r²SCAN with independent particles and HSE06's gap, where absorption reaches 1 per μm run on Cs2RbLuH6 (Fm-3m), gap: HSE06, wavelength: 589, thickness: 500 finished: threshold energy hν for an absorption coefficient of 1 per micron = 3.96 eV
r²SCAN with independent particles and HSE06's gap, where absorption reaches 1 per μm run on orthorhombic B3AsP2 (#36), gap: HSE06, wavelength: 589, thickness: 500 (remark: 1.76 eV above the gap) finished: threshold energy hν for an absorption coefficient of 1 per micron = 3.57 eV
r²SCAN+U with independent particles and HSE06's gap, where absorption reaches 1 per μm run on triclinic Ca12Ti11H2O33 (#1), gap: HSE06, wavelength: 589, thickness: 500 (remark: by direct transitions alone, 0.65 eV above the indirect gap) finished: threshold energy hν for an absorption coefficient of 1 per micron = 3.90 eV
r²SCAN+rVV10 with independent particles and HSE06's gap, where absorption reaches 1 per μm run on monoclinic TiSn5O12 (#13), gap: HSE06, wavelength: 589, thickness: 500 (remark: by direct transitions alone, 0.20 eV above the indirect gap) finished: threshold energy hν for an absorption coefficient of 1 per micron = 4.13 eV
r²SCAN with independent particles and HSE06's gap, where absorption reaches 1 per μm run on rhombohedral Li5Zn2N3 (#166), gap: HSE06, wavelength: 589, thickness: 500 (remark: by direct transitions alone, 0.34 eV above the indirect gap) finished: threshold energy hν for an absorption coefficient of 1 per micron = 1.98 eV
r²SCAN with independent particles and r²SCANh's gap, where absorption reaches 1 per μm run on rhombohedral Bi12In19IrO48 (#148), gap: own, wavelength: 589, thickness: 500 finished: threshold energy hν for an absorption coefficient of 1 per micron = 2.50 eV
r²SCAN with independent particles and HSE06's gap, where absorption reaches 1 per μm run on monoclinic Ti12O23(O2) (#8), gap: HSE06, wavelength: 589, thickness: 500 finished: threshold energy hν for an absorption coefficient of 1 per micron = 4.00 eV
r²SCAN with independent particles and HSE06's gap, where absorption reaches 1 per μm run on monoclinic AgHgVO4 (#15), gap: HSE06, wavelength: 352, thickness: 500 finished: threshold energy hν for an absorption coefficient of 1 per micron = 3.14 eV
r²SCAN with independent particles and HSE06's gap, where absorption reaches 1 per μm run on triclinic AgVWO6 (#2), gap: HSE06, wavelength: 380, thickness: 500 finished: threshold energy hν for an absorption coefficient of 1 per micron = 2.86 eV
r²SCAN with independent particles and HSE06's gap, where absorption reaches 1 per μm run on monoclinic Na2Li2Sr2CaSi2N6 (#8), gap: HSE06, wavelength: 589, thickness: 500 (remark: by direct transitions alone, 0.31 eV above the indirect gap) finished: threshold energy hν for an absorption coefficient of 1 per micron = 3.55 eV
r²SCAN with independent particles and HSE06's gap, where absorption reaches 1 per μm run on triclinic Ti16Ge8O47Te (#1), gap: HSE06, wavelength: 589, thickness: 500 finished: threshold energy hν for an absorption coefficient of 1 per micron = 3.38 eV
r²SCAN with independent particles and HSE06's gap, where absorption reaches 1 per μm run on Ba2LuSi2O2S4F3 (P4/mmm), gap: HSE06, wavelength: 589, thickness: 500 (remark: 0.87 eV above the gap) finished: threshold energy hν for an absorption coefficient of 1 per micron = 4.89 eV